DFT results

compound	case	theory	remark	thermodynamic threshold energy at 0 K [eV]
gas-phase ion-pair formation e⁻ + norbornadiene → C7H7⁺ (SMILES C1=CC2C=C[C]1C2) + H⁻ + e⁻	parent molecule: bicyclo[2.2.1]hepta-2,5-diene	PBE0-D3(BJ)//ωB97X-D3(BJ)	not checked against measurements	11.24
gas-phase dissociative ionization e⁻ + RhCp(CO)(PMe3) → RhCp(CO) + PMe3⁺ + 2 e⁻	-	B2GP-PLYP-D3(BJ)//ωB97X-D3(BJ)	not checked against measurements; a ground state's spin is unsure	10.58
dissociative electron attachment to gas-phase PbO producing Pb⁻ and O	-	B2GP-PLYP-D3(BJ)//ωB97X-D3(BJ)	not checked against measurements	3.81
the gas-phase dissociative ionization e⁻ + Cd(OH)2 → Cd(OH) + OH⁺ + 2 e⁻	-	ωB97M-V//ωB97X-D3(BJ)	not checked against measurements	16.50
dissociative electron attachment to gas-phase ZrF2(OH)2 yielding F⁻ and ZrF(OH)2	-	r2SCAN-D4//ωB97X-D3(BJ)	not checked against measurements	3.39
the gas-phase dissociative ionization e⁻ + ZnS → Zn + S⁺ + 2 e⁻	-	ωB97M-V//ωB97X-D3(BJ)	not checked against measurements	11.71
gas-phase dissociative electron attachment e⁻ + NiCl2(SMe2) → NiCl2⁻ + Me2S	-	r2SCAN-D4//ωB97X-D3(BJ)	not checked against measurements	-1.45
the gas-phase dissociative ionization e⁻ + Ni(CO)3(PMe3) → Ni(CO)3⁺ + PMe3 + 2 e⁻	-	r2SCAN-D4//ωB97X-D3(BJ)	not checked against measurements; the double hybrid and the other functionals disagree	10.30
the gas-phase dissociative electron attachment e⁻ + AlCpCl2 → AlCl2⁻ + Cp	-	PBE0-D3(BJ)//ωB97X-D3(BJ)	not checked against measurements	1.14
gas-phase dissociative ionization e⁻ + Mo(OMe) → Mo⁺ + OCH3 + 2 e⁻	-	CCSD(T)//ωB97X-D3(BJ)	not checked against measurements	10.15
gas-phase dissociative electron attachment e⁻ + i-C3F7 → CF3CF⁻ + CF3	parent molecule: heptafluoroisopropyl radical	ωB97M-V//ωB97X-D3(BJ)	not checked against measurements	1.93
gas-phase ion-pair formation e⁻ + InMe(nPr) → In(nPr)⁺ + CH3⁻ + e⁻	-	r2SCAN-D4//ωB97X-D3(BJ)	not checked against measurements	7.98